Calculated properties

La2NiZn (Amm2) by HSE → lowest optical phonon at the zone centre (negative if imaginary) 39.83 cm⁻¹
TaNi2Cu (Pmmm) by GGA-PBEsol → lowest optical phonon at the zone centre (negative if imaginary) 109.5 cm⁻¹
WRh (Pmma), (010)-plane biaxial strain: -1.2% by r²SCAN → lowest optical phonon at the zone centre (negative if imaginary) 79.86 cm⁻¹
Ga4Al4TeSe7 (P3m1) by rVV10 → lowest optical phonon at the zone centre (negative if imaginary) 13.09 cm⁻¹
IrCu2Al4 (Cmmm) by GGA-PBEsol → lowest optical phonon at the zone centre (negative if imaginary) 100.3 cm⁻¹, electron-phonon coupling constant λ 0.232, electrons' mean free path at 300 K 19.26 nm
SnGe4SSe4 (R3m) by SevenNet-l3i5 (machine-learned potential) → lowest optical phonon at the zone centre (negative if imaginary) 30.59 cm⁻¹
La2YFe3Si6 (C2/m), +3.38% shear strain between [100] and [010] by r²SCAN → lowest optical phonon at the zone centre (negative if imaginary) 103.0 cm⁻¹
Mo3Al2Cu3 (P-4m2) by PET-OMat-S (machine-learned potential) → lowest optical phonon at the zone centre (negative if imaginary) 89.29 cm⁻¹
Sb2Se2Te (R-3m), strained +3% in shear between [11-20] and [0001] by HSE06+D3 → lowest optical phonon at the zone centre (negative if imaginary) 44.68 cm⁻¹
SrCaCl2Br2 (P-1) by GGA-PBEsol → lowest optical phonon at the zone centre (negative if imaginary) 59.49 cm⁻¹, mean electronic relative permittivity 3.189, long-wavelength refractive index (mean over directions) 1.786
Ga3P2As (P3m1), (0001)-plane biaxial strain: -2.25% by GGA-PBEsol → lowest optical phonon at the zone centre (negative if imaginary) 60.66 cm⁻¹, mean lattice thermal conductivity at 300 K 40.53 W/(m K), lattice thermal conductivity across the c axis at 300 K 44.05 W/(m K), lattice thermal conductivity along the c axis at 300 K 33.49 W/(m K), mean lattice thermal conductivity at 300 K with a single isotope of each element 41.99 W/(m K)
Pb2CdSn2S5 (R-3m), (0001) biaxial strain, ε_∥ = +1.5%, ε_⊥ = 0 by GGA-PBEsol → lowest optical phonon at the zone centre (negative if imaginary) 32.28 cm⁻¹